[DFT-r2SCAN] YSc2S3 in P-3m1, -1% [11-20] uniaxial strain: lattice constant a = 3.759 Å, lattice constant c = 9.268 Å, density = 4.051 g/cm³, mean distance to the nearest neighbour = 2.635 Å, shortest distance from S to its first shell of neighbours = 2.612 Å, longest distance from S to its first shell of neighbours = 2.741 Å
[SevenNet-l3i5 (machine-learned potential)] Ga4Al2N5P in Cm: volume = 12.6 Å³/atom
[HISS+SOC] ordered Cd0.25Hg0.75Te in I-42m, +1% (100) biaxial strain: volume = 34.6 Å³/atom
[EAM (force field)] CoAg6Al in P4/mmm, +2.25% biaxial strain in the (001) plane: volume = 16.5 Å³/atom